First-principles data

Compound	Space group	System	Theory	Remark	E<sub>vac</sub> − E<sub>F</sub> [eV]	measured
Ta<sub>4</sub>ZrC<sub>5</sub>	I4/mmm, tetragonal	(001) slab, 11.2 Å thick film	GGA-PBEsol	-	3.65	Ta0.8Zr0.2C (alloy): work function = 4.01 eV (polycrystal, 1800 K, effective work function for A = 120 A/cm2/K2, vacuum hot-pressed, thermionic emission)
orthorhombic NiGe	-	(110) slab, 8.7 Å thick film	r²SCAN	-	4.57	-
Ni4InSn6	I-42m	(001) surface, 14.1 Å film	optB86b-vdW	-	4.58	-
Ir<sub>2</sub>TaZr	P4/mmm, tetragonal	(110) slab, 6.3 Å thick film	r2SCAN+SOC	-	4.16	-
BaAu2GaAl	I-4m2	(100) surface, 8.9 Å film	SG4	-	3.30	-
WTa<sub>2</sub>B<sub>2</sub>	-	(100)-cut slab, approximately 12 Å thick, indexed in the unit cell of the ordered structure	GGA-PBEsol	-	4.36	-
CuV<sub>3</sub>	Cmmm, orthorhombic	(010) slab, 9.7 Å thick film	rMS-RPBEl	-	4.30	-
Ti<sub>6</sub>CBi<sub>2</sub>	I4/mmm, tetragonal	(101) slab, 4.8 Å thick film	SOGGA	-	3.98	-
Zr<sub>3</sub>S<sub>5</sub>Te	-	Sb-for-S substitution (site 1 of 2) in a sheet, substituted fraction x = 1/20	optB88-vdW	doubtful	5.90	-
Al<sub>2</sub>V<sub>5</sub>	C2/m, monoclinic	(100) slab, 4.6 Å thick film	r²SCAN	-	3.81	-
Ag<sub>5</sub>Au<sub>6</sub>Ge	Immm, orthorhombic	(001) slab, 6.1 Å thick film	r2SCAN+SOC	-	4.71	-
CsF<sub>2</sub>	-	(001)-cut slab, roughly 11 Å in thickness, outermost F sites occupied by Cl	r²SCAN	-	6.49	-
Ta3WMo2	-	(100) film, about 9 Å thick (on the ordered crystal's own axes)	HSE	-	4.86	-
Mn4FeAl5	P4/mmm	(110) surface, 7.9 Å film	GGA-PBEsol	-	4.71	-
Co<sub>2</sub>Zr<sub>2</sub>Sc<sub>3</sub>	-	(001)-cut slab, thickness: approx. 15 Å, indexing: ordered cell, substitution: Y for outermost Sc	GGA-PBEsol	-	2.64	-
AuPdMg<sub>3</sub>	Cmcm, orthorhombic	(010) slab, 7.9 Å thick film	HSE	doubtful	3.24	-